{"compound": "manganese iron silicide Mn2Fe7Si3", "space_group": "P-3m1, No. 164", "system": "(10-11)-oriented surface", "method": "r2SCAN", "work function [eV]": 4.04}